tetragonal Hg2STe (I-42d), point defect Se(S), 1/8 substitution; MS1; theoretical gap between filled and empty levels: 0.000 eV
copper germanate (CuGeO3), neutral point defect V(O) (site 2 of 3) in a sheet, 30-atom supercell, referenced to the pure elements; MACE-MPA-0 (machine-learned potential) (remark: not the ground state); defect formation energy: 2.95 eV
YPdGa2 (Cmcm); WC; density of states within about 0.4 eV of the Fermi level: 0.428 states/eV per atom
(110) monoclinic MoPAs surface (C2/m), slab thickness = 11.8 Å; HSE06; density of states within about 0.2 eV of the Fermi level: 0.318 states/eV per atom